Computed values

compound, space group, case, theory, mean nearest-neighbour distance [Å], avg. NN distance at the La site (15 neighbors) [Å]
La₃Ag₃Si₂Ge, "P6̄2m, hexagonal", using the Gd₃Ag₃Si₂Ge cell parameters, PBEsol, 2.771, 3.263